Within HSE, Ag2ZnSn (space group I-4m2) is found to have a DOS near E_F (about ±0.2 eV) of 0.294 states/eV per atom and a Fermi-surface average of v_F of 11.69 10⁵ m/s.
Within PBEsol+SOC, tetragonal CuRh2Nb (space group P4/mmm, no. 123) (at the lattice parameters of ZrRh2Cu) is found to have a calculated band gap of 0.00 eV.
trigonal InBaGeH (space group P3m1, no. 156) was studied in vdW-DF-C09, where its mean atomic volume equals 23.3 Å³/atom.
Within r²SCAN, monoclinic Ti2CdC (space group Cm, no. 8) is found to have a mean atomic volume of 15.0 Å³/atom.
trigonal SnHf2S3Se3 (space group P3m1, no. 156) was studied in LDA (VWN) (remark: doubtful: the gap is so narrow that the bands may be crossed or inverted), where its calculated direct gap E_g,dir equals 0.961 eV.
Within GGA-PBEsol, tetragonal AlBN2 (space group P-4m2, no. 115) is found to have a lattice parameter a of 2.796 Å, a lattice constant c of 4.126 Å, a calculated density of 3.389 g/cm³ and a mean distance to the closest neighbouring atom of 1.693 Å.
InGa2Al (space group R-3m) was studied in PET-MAD-S 1.6 (machine-learned potential) (remark: without LO-TO splitting), where its ω_max(Γ) equals 259 cm-1.
Cs4Mg2Cd2AsP3 (space group Fmm2) was studied in SCAN (remark: doubtful: it includes the strain energy of another functional's geometry), where its mixing energy relative to Cs2MgCdP2 and Cs2MgCdAs2 in the P-4m2 structure equals 1.612 meV per atom.